Computed values

r²SCAN on r²SCAN+rVV10 geometries predicts that a Cl atom (bonded to Si, and to 2 Hf of the surface; one of 2 alike) of intact adsorbed Si2Cl6 on clean monoclinic HfO2(001) slab (adsorbate coverage of 0.95 per nm²) (remark: the surface is metastable, as it has a lower form; at best metastable, as a reacted form is lower) has a Bader charge of Cl (ground state) of -0.71 e, a Bader charge of Cl (with the core hole, counting its charge) of -0.04 e, an adsorbate's gain of Bader electrons with the core hole (which overstates the charge transfer) of 0.20 and a range of the initial-state Cl 2p3/2 shifts over the like atoms (highest less lowest) of 0.28 eV.

r²SCAN on r²SCAN+rVV10 geometries predicts that a Cl atom (in C6H18ClSb2Si2; bonded to Sb) of the adsorbed product of the step O-SbCl2* + Sb(SiMe3)3 → O-SbCl(Sb(SiMe3)2)* + SiMe3Cl (earlier: SbCl3 binds at O-H and loses Cl as HCl) on (101) surface of α-cristobalite SiO2 with a single-silanol density of 4.9 nm⁻² (adsorbate coverage of 0.61 per nm²) (remark: the product may have lower forms; less sure, as electrons probably drifted into a level that the hole pulls down) has a Bader charge of Cl (with the core hole, counting its charge) of 0.05 e and an adsorbate's gain of Bader electrons with the core hole (which overstates the charge transfer) of 0.13.